When InGaO3 (C2/m) is calculated with PBEsol, the calculated band gap is 1.39 eV. In the lab, it shows a band gap of 3.3 eV (β-Ga2O3 type, approximate).
We ran optB88-vdW on Nb2Ti4HfN7 (R3m) and found that its calculated band gap is 0.00 eV.
When ordered W0.75Mo0.25Se2 (Pmm2) (uniaxial strain ε = +3.6% along [010]) is calculated with HSE06@PBE, the calculated band gap is 1.43 eV.
We ran HSE03 on ordered Ta0.5Nb0.5Se4 (P422) and found that its calculated band gap is 0.00 eV.
When In2Sc2YN5 (Imm2) (+2% biaxial strain in (001), no Poisson relaxation) is calculated with r²SCAN+D3(BJ)+SOC, the calculated band gap is 1.44 eV.
When ordered Sn0.3Ge0.6Si0.1 (R3m) (biaxial ε_∥ = -0.5%, (0001) plane) is calculated with PBEsol, the calculated band gap is 0.00 eV.
When ZnCd3S2Se2 (Pm) (uniaxial strain ε = +0.75% along [010]) is calculated with HSE06@PBE, the calculated band gap is 1.47 eV.
When ordered Cs0.5Rb0.5Cl (P-3m1) (+3% biaxial strain in (0001), no Poisson relaxation) is calculated with GW (G0W0@PBE), the calculated band gap is 7.53 eV.
We ran PBE+D3(BJ) on WTaSe4 (P-6m2) (+2% strain along [11-20], no Poisson relaxation) and found that its calculated band gap is 0.00 eV.
We ran LDA+SOC on GeTaCSn (P3m1) and found that its calculated band gap is 0.00 eV.
We ran HSE06@PBE on orthorhombic tridymite (SiO2) (C2221) (+1.5% biaxial strain in the (001) plane) and found that its calculated band gap is 7.36 eV. Experiment gives unstrained SiO2 (amorphous, fused silica) a band gap of 9.0 eV (298 K).
We ran LDA+U on GaScCu2O4 (P-3m1) and found that its calculated band gap is 1.56 eV.